Ta2PtAl3 (P63/mmc); HSE06; electronic DOS in a window of about ±0.4 eV centered on the Fermi energy 0.293 states/eV per atom; GH 119.7 GPa; aggregate Young's modulus Y (VRH) 297.4 GPa; elastic modulus C11 339.8 GPa; elastic modulus C12 99.62 GPa; elastic modulus C13 119.7 GPa
orthorhombic HfIn3Ta2Ti6 (Cmmm); mBEEF; electronic DOS in a window of about ±0.4 eV centered on the Fermi energy 1.095 states/eV per atom
triclinic AsGa4In2N3Sb2 (P1); TASK; electronic DOS in a window of about ±0.4 eV centered on the Fermi energy 0.055 states/eV per atom
tetragonal CHfInSc2 (P4/mmm); rSCAN; electronic DOS in a window of about ±0.4 eV centered on the Fermi energy 0.395 states/eV per atom
HfZr3Se6Te2 (P3m1), -0.75% biaxial strain in the (0001) plane; HSE06+D3(BJ); electronic DOS in a window of about ±0.4 eV centered on the Fermi energy 0.151 states/eV per atom; elastic strain energy 1.068 meV atom⁻¹; average in-plane normal stress (+ tensile, − compressive) -0.980 GPa
NiAs-type niobium monosulfide (P6_3/mmc); r²SCAN; electronic DOS in a window of about ±0.4 eV centered on the Fermi energy 0.603 states/eV per atom
triclinic Nb2S8SnTi (P-1); r2SCAN+rVV10; electronic DOS in a window of about ±0.4 eV centered on the Fermi energy 0.419 states/eV per atom
orthorhombic Mo2Si8TiW (Pmmm); LDA; electronic DOS in a window of about ±0.4 eV centered on the Fermi energy 0.253 states/eV per atom
tetragonal AlPd3 (I4/mcm); HSE06; electronic DOS in a window of about ±0.4 eV centered on the Fermi energy 0.335 states/eV per atom; GH 55.03 GPa; aggregate Young's modulus Y (VRH) 148.8 GPa; elastic modulus C11 264.9 GPa; elastic modulus C12 100.7 GPa; elastic modulus C13 131.2 GPa
orthorhombic ordered Hf0.5Ti0.5RuO4 (Cmm2), using the HfZr2TiO8 cell parameters; LDA; electronic DOS in a window of about ±0.4 eV centered on the Fermi energy 0.536 states/eV per atom
cubic Nb3Ru (Pm-3n); r²SCAN (remark: doubtful); electronic DOS in a window of about ±0.4 eV centered on the Fermi energy 0.670 states/eV per atom
InBi (F-43m); PBEsol; electronic DOS in a window of about ±0.4 eV centered on the Fermi energy 0.134 states/eV per atom